In experiments on CsN3 (I4/mcm), the formation enthalpy is -9.92 kJ/mol.
Task: estimate the DFT (PBEsol) result for cesium nitride (CsN₃) (P4/mmm).
Answer: formation enthalpy -0.22 eV atom⁻¹